DFT results

| compound | space group | system | method | result |
|---|---|---|---|---|
| wurtzite zinc(II) sulfide | P6₃mc | [11̄00]–[112̄0] shear strain: +2.4% | PET-OMAD-S+D3(BJ) (machine-learned potential) | E(ε) − E(0) 1.105 meV atom⁻¹; shear component of the stress tensor 0.800 GPa |
| HfInZr₆ | Amm2 | uniaxially strained by +0.8% along [001] | r2SCAN | volume per atom 22.9 A^3/atom |
| CoFe8Pd3 | P2/m | - | HSEsol | volume per atom 13.1 A^3/atom |
| In₄NSb₃ | P3m1 | - | r2SCAN | volumetric mass density 5.803 g/cc; mean distance to the closest neighbouring atom 2.585 Å; lattice constant a 4.371 Å; c lattice constant 14.51 Å; average Sb-site bond length (4 nearest neighbors) 2.787 Å |